Computed values

Crystal, Symmetry, Case, Theory, Strain normal to the (0001) plane [%]
Ta3Nb2VN6, P3, +1.2% biaxial strain in the (0001) plane, DFT (r2SCAN), -0.500
MnB2, P6/mmm, ε_biax = -1.6% in the (0001) plane, DFT (PBEsol), 1.438